DFT results

formula & symmetry & system & method & calculated widest DOS gap near the Fermi level E_F [eV] & calculated energy gap between occupied and unoccupied states [eV] \\
\hline
TiSi3O8 & P3 & S substituting for O (site 3 of 4), 1 in 24 & HISS & 5.123 & 5.123 \\